Calculated properties

When Al6Fe5 (Immm) is calculated with PBEsol+SOC, the total magnetic moment per atom is 0.38 μB per atom. When neutral V(Al) in Al3AgLa3Ge2 (P31m) (relative to the pure elements, supercell of 27 atoms) is calculated with DFT-HSE06 (remark: doubtful: it includes the strain energy of another functional's geometry), the formation energy is 1.10 eV. We ran DFT-r2SCAN on the (1 0 0) Ga2Sc2La surface (I4/mmm) (8.8 Å thin film) and found that its avg. NN distance rNN is 2.744 Å, its slab thickness between the outermost nuclei is 6.638 Å and its shortest interatomic distance is 2.414 Å. When the (1 1 0) AlCoRh2 surface (Fm-3m) (8.3 Å thin film) is calculated with DFT (LDA), the average DOS within approximately ±0.2 eV of the Fermi level is 1.390 states/eV per atom and the largest atomic spin magnetic moment is 1.957 μB. We ran HISS on the (1 1 0) VKCl6 surface (F-43m) (6.8 Å thin film) and found that its theoretical bandgap is 2.57 eV. We ran BLYP on Br(S) (next to 3 Sn) in Sn3HfS6Se2 (C2/m) (1-in-12 replacement) and found that its theoretical energy gap between occupied and unoccupied states is 0.000 eV. When Al substituting for Zn (6-fold site) in SrZn2 (P63/mmc) (1 in 24) is calculated with DFT-r2SCAN, the average DOS within approximately ±0.4 eV of the Fermi level is 0.463 states/eV per atom. We ran DFT-r2SCAN on neutral V(Si) (next to 4 Ge, 1 Mo, 1 Si and 4 W) in MoWGeSi3 (P4/mmm) (48 atoms/cell) and found that its average DOS within approximately ±0.4 eV of the Fermi level is 0.253 states/eV per atom.